Simulation summary

* monoclinic MoIrO₄ (P2₁): r²SCAN heat of formation -1.5 eV per atom
* HfTiN2 (R-3m): r²SCAN D_calc 9.95 g/cm3, cohesive energy 7.05 eV per atom, total DOS at the Fermi energy 0.39 per eV per atom
* trigonal CdBe₂As₂ (P3̄m1): r²SCAN heat of formation -0.1 eV per atom
* tetragonal HgKO (I4/mmm): r2SCAN+rVV10 D_calc 6.06 g/cm3, ΔE vs. competing phases 61 meV/atom, cohesive energy 2.46 eV per atom
* rhombohedral PdRaI₆ (R3̄): HSE06 calculated smallest direct band-gap energy Eg,dir 0.70 eV
* orthorhombic AlPt₂Y (Pnma): PBE magnetization M 0.0 μB/atom
* orthorhombic PtCuO₂ (Pmna): r²SCAN rigidity modulus 49 GPa, Young's modulus (Y) 134 GPa
* tetragonal FeCl₂ (P4₂/nmc): r2SCAN+U+rVV10 D_calc 2.88 g/cm3, ΔE vs. competing phases 92 meV/atom [experiment: FeCl2 (lawrencite, R-3m): density = 3.212 g/cm³ (298 K, X-ray diffraction)]
* monoclinic Th₂CaI₆ (C2/m): r2SCAN+rVV10 heat of formation -1.4 eV per atom
* cubic FeAgRb₂Cl₆ (Fm3̄m): r2SCAN+rVV10 heat of formation -1.6 eV per atom
* trigonal TcOsLaO₆ (P3̄1c): r²SCAN mean atomic volume 14 Å^3/atom
* tetragonal AlBa₂LiGe₂ (P4̄m2): PBE magnetization M 0.0 μB/atom
* orthorhombic ZrCuKTe₃ (Cmcm): PBE D_calc 5.25 g/cm3, ΔE vs. competing phases -28 meV/atom, cohesive energy 3.77 eV per atom, total DOS at the Fermi energy 0.10 per eV per atom
* D019 AlNi₃: r²SCAN (remark: the magnetic order is undecided) magnetization M 0.0 μB/atom [experiment: AlNi3 (L12, Pm-3m): saturation moment per atom = 0.0575 μB]
* orthorhombic AlZn₂CsTe₄ (C222): r²SCAN D_calc 5.04 g/cm3, ΔE vs. competing phases 56 meV/atom, cohesive energy 2.77 eV per atom
* LaFe2Co2 (I4/mmm): PBE calculated electronic band gap 0.0 eV
* monoclinic Fe₃CuNa₂O₈ (C2/m): r²SCAN D_calc 4.09 g/cm3, cohesive energy 4.48 eV per atom
* monoclinic Be₂Ca₂AsP₃ (Pm): r²SCAN calculated electronic band gap 0.1 eV
* SrHfF6 (Cmme): PBE heat of formation -3.8 eV per atom
* RbNiCl3 (P63/mmc): r2SCAN+U D_calc 3.31 g/cm3, ΔE vs. competing phases -33 meV/atom
* Y2CrRu3 (P63/mmc): r²SCAN magnetization M 0.0 μB/atom
* orthorhombic FeZr₂Sb₂ (Pmn2₁): r²SCAN magnetization M 0.0 μB/atom
* tetragonal AgRbF₂ (I4/mcm): r²SCAN heat of formation -2.0 eV per atom
* tetragonal LaTlTe₄ (P4/nbm): r2SCAN+rVV10 ΔE vs. competing phases 23 meV/atom
* tetragonal SnFeBa₂O₆ (I4mm): r²SCAN E(lowest non-FM order) − E(FM) 7 meV per magnetic atom
* orthorhombic CrMnRbS₂ (Cccm): r²SCAN mean atomic volume 22 Å^3/atom
* EuNb4S5 (P-6m2): r²SCAN mean atomic volume 17 Å^3/atom
* orthorhombic PbRbSb (Imm2): HSE06 calculated electronic band gap 0.7 eV
* Ta5Os3B4 (Pmmm): PBE heat of formation -0.6 eV per atom
* tetragonal Zn₂Pt₂Cs (I4/mmm): r²SCAN heat of formation -0.2 eV per atom
* HgCl2 (Pnma): r2SCAN+rVV10 bulk elastic modulus 18 GPa
* tetragonal NbCs₂OF₅ (I4mm): HSE06 calculated smallest direct band-gap energy Eg,dir 6.33 eV